First-principles data

According to DFT (r2SCAN), CaGa₄O₇ [Pmn2₁] (remark: without LO-TO splitting) has a highest-frequency Γ mode without LO–TO splitting of 788 cm⁻¹. According to DFT (r2SCAN), K₂PbBe₂F₈ [R3̄m] (remark: has imaginary modes; without LO-TO splitting) has a highest-frequency Γ mode without LO–TO splitting of 857 cm⁻¹.